Computed values

crystal; symmetry; case; method; calculated energy band gap [eV]; expt.
RbAgZrSeS2; Cmcm; -; G0W0 with spin-orbit coupling; 1.51; -
CsRh28Te4; P4/mmm; -; r2SCAN meta-GGA; 0.00; -
Ti3VIr2O; Fd-3m; -; GGA-PBEsol; 0.00; -
Sn5O8; P21/c; -; HSE06 hybrid DFT; 2.14; -
rutile germanium dioxide; P42/mnm; start: HSE06; G0W0@HSE06 with spin-orbit coupling; 4.83; band gap = 4.68 eV (rutile)
Mg12Ni5Ti2O21; C2; -; HSE06 hybrid DFT; 4.30; -
CaPbMgI6; P312; -; HSE06 hybrid DFT; 3.87; -
K2MgSe2; Ibam; -; HSE06 hybrid DFT; 3.42; -
SrPoO3; R-3; -; HSE06 hybrid DFT; 4.04; -
LiB20N20; P-1; -; r2SCAN+D4; 0.00; -
Li4CuGa2SbS8; Pc; -; an optimally tuned hybrid with spin-orbit coupling; 2.81; -
YAsP4; P21/m; -; HSE06 hybrid DFT; 0.79; -
KC3ON4H; P21/c; -; HSE06 hybrid DFT; 3.45; -
RaSnO3; Pm-3m; -; HSE06 hybrid DFT; 2.04; -
Pd3PtInAl; Pmn21; -; r2SCAN+rVV10; 0.00; -
Bi(SO3)F; P21/m; -; HSE06 hybrid DFT; 4.89; -
BaCaY2F10; Cmc21; -; HSE06 hybrid DFT; 8.98; -
FrPaS3; Pm-3m; -; HSE06 hybrid DFT; 2.08; -
AlTiAsO6; P42nm; -; HSE06 hybrid DFT; 3.32; -
AuGaO2; P63/mmc; -; HSE06 hybrid DFT; 1.05; -
Mg6Sb2Te3; Imm2; -; HSE06 hybrid DFT; 1.61; -
Ca2SnGeN4; I-4; -; GGA-PBEsol; 1.88; -
Cs4SnSe4; P-43n; non-spin-polarized; r2SCAN meta-GGA; 2.42; -
NH4RbAg2Cd2I8; P222; -; r2SCAN+rVV10; 2.77; -